DFT results

compound, symmetry, case, theory, remark, lowest DMFT plasmon energy Ep (most conductive polarization or polarization average) [eV]
tetragonal TiNbO4, I41md, "double counting: fixed, bands: r2scan, kelvin: 600, wavelength: 5000", "r2SCAN+DMFT at 600 K with no U on the anions and a fixed double counting, paramagnetic", -, 1.64
cubic SrVO3, -, -, "r2SCAN+DMFT at 600 K with no U on the anions, paramagnetic", -, 1.57
orthorhombic Sr7Ru3O13, Pbam, -, "r2SCAN+DMFT at 600 K with no U on the anions, paramagnetic", -, 1.46
orthorhombic Sr3Ti3O8, Pmma, -, "r2SCAN+DMFT at 600 K with no U on the anions, paramagnetic", -, 1.90
monoclinic Ni2In3SnO8, C2/m, "double counting: following, bands: r2scan, kelvin: 600, wavelength: 5000", "r2SCAN+DMFT at 600 K with no U on the anions, paramagnetic", -, 1.36
tetragonal AcVO3, I4/mcm, "double counting: fixed, bands: r2scan, kelvin: 600, wavelength: 5000", "r2SCAN+DMFT at 600 K with no U on the anions and a fixed double counting, paramagnetic", "as a metal, which may be false", 1.57
LiTi2O4 spinel, -, "double counting: following, bands: r2scan, kelvin: 600, wavelength: 633", "r2SCAN+DMFT at 600 K with no U on the anions, paramagnetic", -, 1.46
orthorhombic ScTi2N3, Immm, "double counting: following, bands: r2scan, kelvin: 600, wavelength: 633", "r2SCAN+DMFT at 600 K with no U on the anions, paramagnetic", -, 2.35
Ba3LaTi4O12, R32, -, "r2SCAN+DMFT at 600 K with no U on the anions, paramagnetic", -, 1.02